At the DFT-PBEsol level, KTlO2 in R-3m (remark: doubtful) shows an average electronic part of the relative permittivity of 5.007 and a directionally averaged long-wavelength refractive index of 2.238.
At the DFT-r2SCAN level, monoclinic Sr₂SiS₄ in P2₁/m shows a lowest zone-centre optic mode frequency (negative when imaginary) of -31.13 cm-1.
According to r2SCAN+SOC, tetragonal ScTiV₂P₂ in I4mm (in the ScZrV₂P₂ lattice) has a computed Eg of 0.0 eV.
At the DFT-r2SCAN level, monoclinic Na₂AsInTe₄ in P2/m shows a crystallographic density Dx of 5.251 g/cm^3, a mean nearest-neighbour distance of 3.014 Å, a unit-cell parameter a of 7.302 Å, a cell parameter along the b axis of 4.270 Å, a c-axis length of 7.960 Å and a conventional unit cell angle β of 108.1 deg.
According to PET-MAD-S 1.6 (machine-learned potential), rhombohedral CsNa₂P in R3̄m has an elastic stiffness constant C44 of 4.37 GPa, a Poisson's ratio (Voigt–Reuss–Hill average) of 0.229, a polycrystalline longitudinal elastic wave velocity vl of 3.238 km/s, an isotropic aggregate VS of 1.921 km/s and a Debye temperature ΘD from the average sound velocity of 198.9 K.
At the BEEF-vdW level, rhombohedral Mg₂AgHg₃ in R3̄m shows a V/N of 24 Å³ per atom.
At the PET-MAD-S 1.6+D3(BJ) (machine-learned potential) level, cubic LiTaRuSi in F4̄3m shows a polycrystalline longitudinal elastic wave velocity vl of 5.635 km/s, an isotropic aggregate VS of 3.008 km/s and a Debye temperature ΘD from the average sound velocity of 421.3 K.
According to SevenNet-0 (machine-learned potential), Ba2SrGa2O6 in C2/m has a V/N of 18 Å³ per atom.
At the DFT-PBEsol level, monoclinic lanthanum orthoantimonate (LaSbO₄) in C2/c (remark: doubtful) shows a directionally averaged hole effective mass (harmonic mean) of 2.958 mₑ.
At the DFT-HSE06 level, cubic Re₆AlGe in Pm3̄ shows a lowest zone-centre optic mode frequency (negative when imaginary) of 29.76 cm-1.
At the BEEF-vdW level, orthorhombic MgCdHf₂O₆ in Amm2 shows a directionally averaged hole effective mass (harmonic mean) of 0.902 mₑ and a highest Gamma-point phonon wavenumber of the calculated cell of 674.4 cm-1.
At the DFT-r2SCAN level, orthorhombic hafnium(IV) nitride (Hf₃N₄) in Pnma shows a crystallographic density Dx of 11.60 g/cm^3, a mean nearest-neighbour distance of 2.113 Å, a unit-cell parameter a of 9.794 Å, a cell parameter along the b axis of 3.235 Å, a c-axis length of 10.69 Å and a mean first-shell distance at the Hf site of 2.251 Å. As measured, Hf3N4 (cubic (c-Hf3N4), I-43d) has a density of 13.06 g/cm³.